DFT results

r2SCAN+rVV10 predicts that Ga-doped m-Hf0.5Zr0.5O2 (P21/c), 6.25 cat% Ga, with 1.56% compensating O vacancies (in-plane lattice fixed to the polar phase's (001) plane at -3% biaxial strain, most stable orientation of this phase, one Hf15Zr15Ga2O63 special quasirandom structure) has a mean Ga charge state from Bader partitioning, positive for electron loss of 2.01 e, a mean Hf charge state from Bader partitioning, positive for electron loss of 2.71 e, a mean Zr charge state from Bader partitioning, positive for electron loss of 2.67 e and a mean O charge state from Bader partitioning, positive for electron loss of -1.34 e.